compound	symmetry	case	theory	magnetic moment per atom [μ_B/atom]
Mo3VTe8	P-6m2	+1.5% biaxial strain in the (0001) plane	DFT-LDA	0.07